Calculated properties

- orthorhombic TaNb3Ru6 [Amm2]: r2SCAN meta-GGA average bond length from Nb to its 8 closest atoms 2.685 Å